Computed values

Si, scandium at an interstitial site, q = +1, S = 1, approx. C3v | r2SCAN on HSE06 geometries (remark: the ground state is unsure) | integrated spin density summed over all Sc sites: 0.51 electrons | integrated spin density summed over all Si sites: 1.49 electrons